formula & space group & functional & result \\
\hline
ordered In0.6Ga0.4 & C2/c & r²SCAN & interband ε2 (0.5 eV) 133; interband ε2 (0.75 eV) 105; interband ε2 (1 eV) 84; interband ε2 (1.25 eV) 68; interband ε2 (1.5 eV) 48; interband ε2 (2 eV) 25 \\
Ti4N3 & Cmmm & r²SCAN & elastic constant (C44) 127 GPa; elastic constant (C55) 148 GPa; elastic constant (C66) 117 GPa \\
GaIr2Ni5Si2 & P4/mbm & r²SCAN & mean Bader charge (Ni) -0.10 e; mean Bader charge (Ir) -1.07 e; mean Bader charge (Ga) 0.56 e; mean Bader charge (Si) 1.06 e \\
TaLiRb2Se4 & Fddd & r²SCAN+rVV10 & nearest neighbours (Ta–Se) 2.40 Å; nearest neighbours (Li–Se) 2.51 Å; nearest neighbours (Rb–Se) 3.58 Å \\
CuCm2(SO4)2(TeO3)2 & P-1 & r²SCAN & sizes of spin moments (with spin-orbit coupling, Cu) 0.69 μB; sizes of spin moments (with spin-orbit coupling, Cm) 6.28 μB \\
GaIn2La & P4/mmm & r²SCAN & mean Bader basin volume (La) 23.2 Å³; mean Bader basin volume (In) 26.8 Å³; mean Bader basin volume (Ga) 24.8 Å³ \\
Ga3Ag2Ba & Cmcm & r²SCAN & field gradient Vzz (Ba) -6.82 ×10²¹ V/m²; field gradient's asymmetry (Ba) 0.35; quadrupole coupling size (Ba) 38.9 MHz; highest NQR line (Ba) 19.9 MHz; field gradient Vzz (Ag) 3.12 ×10²¹ V/m²; field gradient's asymmetry (Ag) 0.62 \\
C10H13NOS & P-1 & r²SCAN+rVV10 & elastic constant (C24) 2.7 GPa; elastic constant (C25) 3.1 GPa; elastic constant (C26) 3.6 GPa; elastic constant (C34) 4.0 GPa; elastic constant (C35) -4.4 GPa; elastic constant (C36) -1.3 GPa \\
RuY2 & I4/mcm & r²SCAN & bulk modulus 78 GPa \\
Ni3Co7 & Amm2 & r²SCAN & log moment slope with log volume 0.41; hydrostatic bulk modulus 219 GPa \\
TlPO4·H2O & P-1 & r²SCAN & nearest neighbours (H–O) 0.98 Å; nearest neighbours (P–O) 1.53 Å; nearest neighbours (Tl–O) 2.16 Å \\
ErS2 & P4/nmm & r²SCAN & states at the Fermi level per eV per atom of its element (Er 5d) 0.025; states at the Fermi level per eV per atom of its element (S 3p) 0.16 \\
AgLa5Te8 & I-4 & r²SCAN+rVV10 & mean Bader charge (Ag) 0.32 e; mean Bader charge (La) 1.70 e; mean Bader charge (Te) -1.10 e \\
Pt3La4Te & P6_3/mmc & r²SCAN & states at the Fermi level per eV per atom of its element (La 5d) 0.23; states at the Fermi level per eV per atom of its element (La 4f) 0.038; states at the Fermi level per eV per atom of its element (Pt 5d) 0.019; states at the Fermi level per eV per atom of its element (Te 5s) 0.015; states at the Fermi level per eV per atom of its element (Te 5p) 0.031 \\
VTiY2O6 & P2_1/c & r²SCAN+U & volume 11 Å³ per atom \\
Bi3Ni2 & R-3c & r²SCAN & field gradient Vzz (Ni) -1.39 ×10²¹ V/m²; field gradient's asymmetry (Ni) 0.00; quadrupole coupling size (Ni) 5.44 MHz; highest NQR line (Ni) 2.72 MHz; field gradient Vzz (Bi) 39.7 ×10²¹ V/m²; field gradient's asymmetry (Bi) 0.31 \\
Pt6Rh5V & Immm & r²SCAN & energy of formation -0.2 eV per atom \\
HgNa2SiS4 & I-4 & r²SCAN+rVV10 & hole mass (in the ab plane) 1.5 m_e; hole mass (along c) 2.5 m_e \\
Zn5AgCu4 & P4/mmm & r²SCAN & nearest neighbours (Cu–Zn) 2.52 Å; nearest neighbours (Ag–Zn) 2.75 Å \\
Al2Pt9Nb & P4/mmm & r²SCAN & states at the Fermi level 0.40 per eV per atom \\
Pd6MnV & P4/mmm & r²SCAN & bulk modulus 169 GPa \\
Cu2NaO2 & Pnma & r²SCAN & electron density of states mass 12 m_e; effective density of conduction states at 300 K 1.1e+21 per cm³; distance to the next conduction band of its spin 0.00 eV; hole mass 2.5 m_e; hole density of states mass 4.5 m_e; effective density of valence states at 300 K 2.4e+20 per cm³ \\
FeCoB & Pnma & r²SCAN & net moment 1.2 μB per atom \\
PdNi3Zr2HfAs4 & Pm & r²SCAN & mean Bader charge (Hf) 1.61 e; mean Bader charge (Zr) 1.65 e; mean Bader charge (Ni) -0.17 e; mean Bader charge (Pd) -0.50 e; mean Bader charge (As) -0.97 e \\
Nb2NiSe4S2 & C2/m & r²SCAN+rVV10 & quadrupole coupling size (Nb) 32.5 MHz; highest NQR line (Nb) 5.23 MHz; field gradient Vzz (S) 4.91 ×10²¹ V/m²; field gradient's asymmetry (S) 0.20; quadrupole coupling size (S) 8.24 MHz; highest NQR line (S) 4.15 MHz \\
Ag6SbO6 & P-31c & r²SCAN & states at the Fermi level 0.34 per eV per atom \\
SnTaS2 & P63/mmc & r²SCAN & permittivity at 633 nm (ε1) -2.0; permittivity at 633 nm (ε2) 9.4 \\
strontium orthosilicate & P2_1/m & r²SCAN & nearest neighbours (Si–O) 1.62 Å; nearest neighbours (Sr–O) 2.46 Å \\
PaCe3Na4Se8 & R-3m & r²SCAN+rVV10 & site moments (Ce) 1.08 μB; site moments (Pa) 1.30 μB \\
C9H6F3N & P21/c & r²SCAN+rVV10 & energy above hull 321 meV/atom; cohesive energy 5.14 eV/atom; density 1.64 g/cm³ \\
GaZnMgBa & R3m & r²SCAN & plasma frequency 3.47 eV; rms Fermi velocity 4.43 ×10⁵ m/s; resistivity times mean free path 20.2 ×10⁻¹⁶ Ω m²; lowest plasma frequency 2.54 eV; highest plasma frequency 3.85 eV; resistivity times mean free path along best axis 16.6 ×10⁻¹⁶ Ω m² \\
ZnCaGe2O6 & C2/c & r²SCAN & electrons per atom (filled shells, O 2p) 5.2; band centre from the valence band top (filled shells, O 2p) -1.99 eV \\